{"formula": "Cu2HgSiS4", "sg": "I-42m, #121", "xc": "HSE06 hybrid DFT", "calculated band gap Eg [eV]": 1.65}
{"formula": "SrCaMgAs2", "sg": "Cmc21", "xc": "DD-r²SCANH with spin-orbit coupling", "calculated band gap Eg [eV]": 1.83}